DFT results

R-3m Ge4As2Te7(0001) on P3121 Te(10-10)
functional: r2SCAN+rVV10
work of separation W$_{sep}$: 0.254 J/m²
shortest distance across the interface: 3.49 angstrom

bcc Ra(110) on hexagonal Ti(10$\bar{1}$1)
functional: r2SCAN+rVV10
work of separation W$_{sep}$: 1.59 J/m²
shortest distance across the interface: 3.17 angstrom
Φ(Ra) − Φ(Ti): -1.69 eV

orthorhombic NiSi(111) on a tetragonal GeO$_2$(100) substrate
functional: r2SCAN+rVV10 with HSE06 band edges
remark: this method failed a lab check: a barrier's change between two metals on one substrate
n-type barrier height: -0.0228 eV
p-type barrier height: 3.77 eV

cubic GaN(111)B on rhombohedral B$_6$As(0001), fit 3
functional: r2SCAN+rVV10
work of separation W$_{sep}$: 5.36 J/m²
shortest distance across the interface: 1.53 angstrom
interface dipole: 0.637 eV

layered antiperovskite Na$_4$OI$_2$(001) on orthorhombic SrSi$_6$N$_8$(100)
functional: r2SCAN+rVV10
work of separation W$_{sep}$: 0.655 J/m²
shortest distance across the interface: 2.52 angstrom
interface dipole: -1.65 eV

MgCl$_2$/WTeSe vdW heterojunction
functional: r2SCAN+rVV10
interfacial binding energy (E$_b$): 11.9 meV/Å^2
d$_{interlayer}$: 3.47 angstrom
interface dipole: -0.114 eV

Tm10In3Bi3 (P-62m)
functional: r2SCAN
remark: 4f moments left out; the magnetic order is undecided
maximum local magnetic moment: 0.07 Bohr magnetons
saturation magnetisation μ_0M_s: 0.02 T
magnitude of the spin polarization at the Fermi level: 14 %
lowest energy among non-FM spin configurations, referenced to FM: 2 meV per magnetic atom

rhombohedral ZnSnF$_6$(01$\bar{1}$2) on hexagonal AgCoO$_2$(0001)
functional: r2SCAN+rVV10
work of separation W$_{sep}$: 0.673 J/m²
shortest distance across the interface: 2.46 angstrom
interface dipole: 2.06 eV